Calculated properties

LAK on r2SCAN geometries gives an O atom (bonded to 4 Zn; 2.75 Å from the defect) at an O vacancy (charge +2; the missing O was bonded to 4 Zn; nearest metals Zn at 2.3 Å, Zn at 2.7 Å, Zn at 2.8 Å, Zn at 3.4 Å and Zn at 3.7 Å) in amorphous gallium zinc oxide with an atomic Ga:Zn ratio of 1:5 (remark: such values missed their lab check; a learned potential made the glass) an oxygen-17 quadrupolar coupling C_Q of 2.25 MHz.
rev-vdW-DF2 on r2SCAN+rVV10 geometries gives isolated Li atom on substrate-free 1H-MoTe$_{2}$ single layer with a through-thickness Te divacancy, one Te atom missing from each face at the same lateral site (remark: not checked against measurements) a through-sheet diffusion barrier from where the atom lands of 1.63 eV.
rev-vdW-DF2 predicts that an adlayer of PtCp on Pt(111) (slab cell with a surface area of 1.29 nm²) has a work function Φ at 0.8 nm⁻² of 4.63 eV, an average Bader charge per adsorbate at a coverage of 0.8 nm⁻² of 0.40 e, a work function Φ at 3.1 nm⁻² of 3.98 eV, an average Bader charge per adsorbate at a coverage of 3.1 nm⁻² of 0.00 e, a work function Φ at 5.4 nm⁻² of 4.31 eV and an average Bader charge per adsorbate at a coverage of 5.4 nm⁻² of 0.03 e.
LAK on r2SCAN geometries predicts that a Ga atom (bonded to 5 O; 3.31 Å from the defect) at an O vacancy holding one H (charge +1; as H on metal; the missing O was bonded to 1 In and 3 Ga; nearest metals Ga at 2.1 Å, Ga at 2.1 Å, In at 2.2 Å, Ga at 2.4 Å and Ga at 3.2 Å) in amorphous indium gallium oxide with an atomic In:Ga ratio of 1:2 (remark: such values missed their lab check; a learned potential made the glass; the sign means little, as η is near 1) has a ⁷¹Ga quadrupole coupling C_Q (eQV_zz/h) of 15.2 MHz.